Calculated properties

With r2SCAN+rVV10, we obtain for an unsupported (111) nanosheet comprising 5 cationic layers of orthorhombic Pca21-HfO2 (polarization along c, H2O adsorbed on both sides, 5 per side per 45 Å² surface cell) (remark: not checked against measurements) an effective coordination number in cation layer 1 (counted from the polarization's positive face) of 6.4, an effective coordination number in cation layer 2 (counted from the polarization's positive face) of 6.5, an effective coordination number in cation layer 3 (counted from the polarization's positive face) of 6.6, an effective coordination number in cation layer 4 (counted from the polarization's positive face) of 6.6 and an effective coordination number in cation layer 5 (counted from the polarization's positive face) of 6.6.